{"formula": "Sc5Cu5O13", "sg": "P1", "case": "Ag substituting for Cu (site 5 of 5), 1 in 10", "xc": "PBEsol+DMFT", "max. long-lived d moment (PM state) [Bohr magnetons]": 0.791, "largest instantaneous d-electron local moment [Bohr magnetons]": 0.954}